{"formula": "ScRhPt2", "sg": "P4/mmm", "case": "-1% uniaxial strain along [100]", "xc": "optB88-vdW", "computed bandgap energy [eV]": 0.00}
{"formula": "Ru2 Zn1 Zr1", "sg": "P4/mmm, tetragonal", "xc": "BLYP", "computed bandgap energy [eV]": 0.00}
{"formula": "Hg4 S3 Se1", "sg": "Cm, monoclinic", "xc": "HISS", "computed bandgap energy [eV]": 0.57}
{"formula": "Al3 Co1 Ni1 Ru1", "sg": "P3m1, trigonal", "xc": "SCAN", "computed bandgap energy [eV]": 0.00}